According to r2SCAN+rVV10, a Zr atom (bonded to 4 Cl, and to 2 O of the surface) of intact adsorbed ZrCl4 on bare monoclinic HfO2(-111) (coverage 0.76 per nm²) (remark: partly dissociated, with a bond stretched by over 18%) has a shortest Zr-Cl bond distance of 2.35 Å, a maximum Zr–Cl bond length of 2.83 Å, a shortest adsorbate–surface Zr–O distance of 1.99 Å, a distance from Zr to the farthest surface O atom bonded to it of 2.11 Å and a height above the topmost non-hydrogen atom of the adsorbate-free surface of 1.3 Å. According to r2SCAN+rVV10, a Zr atom (bonded to 4 Cl, and to 3 N of the surface) of intact adsorbed ZrCl4 on (3NH$_{2}$ + NH$_{3}$)/AlN(0001) with one adsorbate on each top-layer Al (adsorbate coverage of 1.00 per nm²) (remark: the slab has an unscreened polarization field) has a shortest Zr-Cl bond distance of 2.48 Å, a maximum Zr–Cl bond length of 2.55 Å, a shortest adsorbate–surface Zr–N distance of 2.27 Å, a distance from Zr to the farthest surface N atom bonded to it of 2.42 Å and a height above the topmost non-hydrogen atom of the adsorbate-free surface of 1.7 Å. At the r2SCAN+rVV10 level, a Zr atom (bonded to 4 Cl, and to 2 O of the surface) of intact adsorbed ZrCl4 on SiO$_{2}$ (amorphous, 4.1 surface OH per nm²) (adsorbate coverage of 0.69 per nm²) (remark: one small patch, and a learned potential made the glass; the surface is metastable, as it has a lower form) shows a shortest Zr-Cl bond distance of 2.33 Å, a maximum Zr–Cl bond length of 2.44 Å, a shortest adsorbate–surface Zr–O distance of 2.33 Å, a distance from Zr to the farthest surface O atom bonded to it of 2.38 Å and a height above the topmost non-hydrogen atom of the adsorbate-free surface of 0.7 Å. At the r2SCAN+rVV10 level, a Zr atom (in Cl3Zr; bonded to 3 Cl, and to 4 Si and 3 Co of the surface) of reacted ZrCl4 (split into Cl3Zr (on Co and Si) and Cl (on Co and Si)) on clean CoSi$_{2}$(111) with the surface stacking sequence Si/Co/Si (adsorbate coverage of 0.91 per nm²) (remark: other products may be lower) shows a shortest Zr-Cl bond distance of 2.35 Å, a maximum Zr–Cl bond length of 2.56 Å, a shortest adsorbate–surface Zr–Si distance of 2.69 Å, a distance from Zr to the farthest surface Si atom bonded to it of 3.07 Å, a shortest adsorbate–surface Zr–Co distance of 2.95 Å and a distance from Zr to the farthest surface Co atom bonded to it of 3.16 Å. At the r2SCAN+rVV10 level, a Zr atom (bonded to 4 Cl, and to 3 O of the surface) of intact adsorbed ZrCl4 on hydroxylated α-Al2O3(0001), with 15.3 bridging OH per nm² (coverage 0.73 per nm²) shows a shortest Zr-Cl bond distance of 2.45 Å, a maximum Zr–Cl bond length of 2.55 Å, a shortest adsorbate–surface Zr–O distance of 2.23 Å, a distance from Zr to the farthest surface O atom bonded to it of 2.36 Å and a height above the topmost non-hydrogen atom of the adsorbate-free surface of 1.7 Å.